Simulation summary

## skutterudite rhodium triarsenide
vdW-DF-cx results
isotropic shear modulus: 77.5 GPa
isotropic Young's modulus: 194 GPa
isotropic Poisson's ratio: 0.248
elastic constant C11: 242 GPa
elastic constant C12: 71.4 GPa
elastic constant C13: 71.4 GPa

## gillespite (BaFeSi₄O₁₀)
AM05 results
elastic constant C33: 92.7 GPa
elastic constant C44: 16.9 GPa
elastic constant C66: 41.7 GPa

## double perovskite barium gadolinium niobate (I4/m, no. 87)
revPBE+D3 results
remark: of the electrons alone, at long wavelengths
refractive index: 2.22
birefringence: 0.0251

## KZn₄(BO₃)₃ (P2/c, no. 13), based on the r2SCAN crystal structure
G0W0@HSE06 results
computed least direct gap: 6.48 eV

## cubic aluminum phosphide
optB86b-vdW results
isotropic shear modulus: 47.0 GPa
isotropic Young's modulus: 119 GPa
isotropic Poisson's ratio: 0.266
elastic constant C11: 127 GPa
elastic constant C12: 63.8 GPa
elastic constant C13: 63.8 GPa

## Na₂Ga₂GeS₆ (Fdd2, no. 43), based on the r2SCAN crystal structure
DD-r2SCANH with spin-orbit coupling results
computed least direct gap: 4.75 eV
experiment: band gap 3.29 eV (orthorhombic)

## Ti₂AlC MAX phase
DFT-r2SCAN results
net magnetic moment: 0.00 μB per atom

## D024 HfPd₃ (P6₃/mmc, no. 194)
rev-vdW-DF2 results
lattice constant a: 5.624 Å
lattice constant c: 9.227 Å
experiment: a = 5.593, c = 9.193 Å (D0_24)